Computed values

At the B3LYP-D4/C-PCM with no outer waters level, the aqueous [Cu(C<sub>2</sub>H<sub>6</sub>O<sub>2</sub>)(H<sub>2</sub>O)<sub>2</sub>]⁺ ion (distorted T-shaped, singlet, ligand bound by 1 alcohol OH, protonated at alcohol O and coordinated alcohol O; ligand, in any protonation state: ethylene glycol) shows an O–H bond length for the most positively charged H of 0.972 Å, an E<sub>ZPE</sub> of 357.0 kJ mol⁻¹ and a number of atoms directly bonded to the copper atom of 3.

At the B3LYP-D4/C-PCM with no outer waters level, the aqueous [BiBr(H<sub>2</sub>O)<sub>7</sub>]²⁺ ion (snub disphenoid, spin singlet) shows an O–H bond length for the most positively charged H of 0.972 Å, an E<sub>ZPE</sub> of 443.6 kJ mol⁻¹ and a number of atoms directly bonded to the bismuth atom of 8.

At the B3LYP-D4/C-PCM with no outer waters level, the neutral complex [La(C<sub>2</sub>O<sub>4</sub>)(OH)(H<sub>2</sub>O)<sub>5</sub>] in water (distorted dodecahedral, singlet, ligand bound by 2 carboxyl O; ligand, in any protonation state: oxalate) shows an O–H bond length for the most positively charged H of 0.970 Å, an E<sub>ZPE</sub> of 403.1 kJ mol⁻¹ and a number of atoms directly bonded to the lanthanum atom of 8.

At the B3LYP-D4/C-PCM with no outer waters level, [Fe(C<sub>4</sub>H<sub>14</sub>N<sub>3</sub>)(OH)(H<sub>2</sub>O)<sub>3</sub>]³⁺(aq) (octahedral, sextet, ligand bound by 2 amine N, protonated at amine N; ligand, in any protonation state: diethylenetriamine) shows an O–H bond length for the most positively charged H of 0.972 Å, an E<sub>ZPE</sub> of 764.7 kJ mol⁻¹ and a number of atoms directly bonded to the iron atom of 6.

According to B3LYP-D4/C-PCM with no outer waters, the neutral complex [VO(C<sub>6</sub>H<sub>4</sub>O<sub>2</sub>)(H<sub>2</sub>O)<sub>3</sub>] in water (distorted octahedral, doublet, ligand bound by 2 phenolic O; ligand, in any protonation state: catecholate) has an O–H bond length for the most positively charged H of 0.972 Å, an E<sub>ZPE</sub> of 431.7 kJ mol⁻¹ and a number of atoms directly bonded to the vanadium atom of 6.

According to B3LYP-D4/C-PCM with no outer waters, [Fe(C<sub>6</sub>H<sub>15</sub>NO<sub>3</sub>)(H<sub>2</sub>O)<sub>5</sub>]³⁺(aq) (octahedral, sextet, ligand bound by 1 alcohol O, protonated at alcohol O ×2 and amine N; ligand, in any protonation state: triethanolamine) has an O–H bond length for the most positively charged H of 0.972 Å, an E<sub>ZPE</sub> of 921.9 kJ mol⁻¹ and a number of atoms directly bonded to the iron atom of 6.

According to B3LYP-D4/C-PCM with no outer waters, aqueous [TiO(C2H3O2)2(OH)2]²⁻ (distorted octahedral, singlet, ligand bound by 3 carboxyl O; ligand, in any protonation state: acetate) has an O–H bond length for the most positively charged H of 0.969 Å, an E<sub>ZPE</sub> of 341.1 kJ mol⁻¹ and a number of atoms directly bonded to the titanium atom of 6.

At the B3LYP-D4/C-PCM with no outer waters level, [Hf(H<sub>3</sub>SiO<sub>4</sub>)<sub>2</sub>(OH)<sub>3</sub>(H<sub>2</sub>O)]- in aqueous media (octahedral, singlet, ligand bound by 2 O, protonated at O ×6; ligand, in any protonation state: silicate) shows an O–H bond length for the most positively charged H of 0.971 Å, an E<sub>ZPE</sub> of 410.6 kJ mol⁻¹ and a number of atoms directly bonded to the hafnium atom of 6.

According to B3LYP-D4/C-PCM with no outer waters, the aqueous [Ru(HO<sub>2</sub>)<sub>3</sub>(H<sub>2</sub>O)<sub>3</sub>]⁺ ion (distorted octahedral, singlet, ligand bound by 3 O, protonated at O ×3; ligand, in any protonation state: peroxide) (remark: a structure keeps a stray imaginary mode) has an O–H bond length for the most positively charged H of 0.974 Å, an E<sub>ZPE</sub> of 338.6 kJ mol⁻¹ and a number of atoms directly bonded to the ruthenium atom of 6.

According to B3LYP-D4/C-PCM with no outer waters, aqueous [Sn(C2H3O2)2(H2O)2] (distorted seesaw, singlet, ligand bound by 2 carboxyl O; ligand, in any protonation state: acetate) has an O–H bond length for the most positively charged H of 0.971 Å, an E<sub>ZPE</sub> of 389.0 kJ mol⁻¹ and a number of atoms directly bonded to the tin atom of 4.

At the B3LYP-D4/C-PCM with no outer waters level, the aqueous [Bi(C<sub>2</sub>H<sub>4</sub>NO<sub>2</sub>)(OH)(H<sub>2</sub>O)<sub>3</sub>]⁺ ion (pentagonal pyramidal, singlet, ligand bound by 1 amine N and 1 carboxyl O; ligand, in any protonation state: glycinate) shows an O–H bond length for the most positively charged H of 0.972 Å, an E<sub>ZPE</sub> of 403.0 kJ mol⁻¹ and a number of atoms directly bonded to the bismuth atom of 6.

According to B3LYP-D4/C-PCM with no outer waters, the neutral complex [Mn(C<sub>6</sub>H<sub>6</sub>O<sub>7</sub>)(H<sub>2</sub>O)<sub>3</sub>] in water (octahedral, sextet, ligand bound by 1 alcohol OH and 2 carboxyl O, protonated at carboxyl O and coordinated alcohol O; ligand, in any protonation state: citrate) has an O–H bond length for the most positively charged H of 0.971 Å, an E<sub>ZPE</sub> of 527.6 kJ mol⁻¹ and a number of atoms directly bonded to the manganese atom of 6.

At the B3LYP-D4/C-PCM with no outer waters level, the aqueous [Ti(C<sub>6</sub>H<sub>5</sub>O)(OH)(H<sub>2</sub>O)<sub>4</sub>]²⁺ ion (octahedral, singlet, ligand bound by 1 phenolic O; ligand, in any protonation state: phenolate) shows an O–H bond length for the most positively charged H of 0.973 Å, an E<sub>ZPE</sub> of 544.6 kJ mol⁻¹ and a number of atoms directly bonded to the titanium atom of 6.

At the B3LYP-D4/C-PCM with no outer waters level, the neutral complex [Fe(C<sub>2</sub>H<sub>3</sub>O<sub>2</sub>)<sub>2</sub>(H<sub>2</sub>O)<sub>4</sub>] in water (octahedral, quintet, ligand bound by 2 carboxyl O; ligand, in any protonation state: acetate) shows an O–H bond length for the most positively charged H of 0.971 Å, an E<sub>ZPE</sub> of 519.7 kJ mol⁻¹ and a number of atoms directly bonded to the iron atom of 6.